Q: What does r²SCAN give for monoclinic SnZnSbP [Cc, no. 9]?
A: The electron effective mass is 0.05 m_0.

Task: estimate the r2SCAN+D3(BJ)-ATM result for rhombohedral Bi3SbSe2Te4 [R3m, no. 160].
Answer: electron effective mass 0.17 m_0

Q: What does HSE give for rhombohedral InY3S6 [R3, no. 146]?
A: The electron effective mass is 0.83 m_0.

Task: estimate the GAM result for orthorhombic CdPb3S4 [Pmmm, no. 47] (remark: doubtful).
Answer: electron effective mass 0.32 m_0